Computed values

| Crystal | Space group | Theory | Remark | Resistivity from phonons at 300 K (in the basal plane) [μΩ cm] | Resistivity from phonons at 300 K (along c) [μΩ cm] | Electron-phonon coupling constant λ | Electrons' mean free path at 300 K [nm] | measured |
|---|---|---|---|---|---|---|---|---|
| lanthanum titanium gallium germanide (LaTiGaGe2) | I-4m2 | r2SCAN | doubtful | 151.3 | 163.5 | 0.580 | 2.564 | - |
| calcium ruthenium zinc boride (CaRu2Zn2B) | P4/mmm | r2SCAN | - | 54.76 | 49.21 | 0.517 | 3.517 | - |
| BaSrZn2SiGa | P3m1 | r2SCAN | - | 45.19 | 746.7 | 0.806 | 4.144 | - |
| Ti3C2Si | P63/mmc | r2SCAN | - | 17.29 | 23.49 | 0.371 | 8.944 | resistivity 22.2 μΩ cm (ceramic), resistivity 22 μΩ cm (312 MAX phase, 300 K) |